Computed values

recoiling thallium atom in +2.5%-strained GaP | VASP (LDA) | minimum electron kinetic energy for displacement (E_min) 690 keV | formation energy of the Frenkel defect 6.16 eV | recombination barrier 0.0253 eV | relaxation volume ΔV per pair 2.33 Å³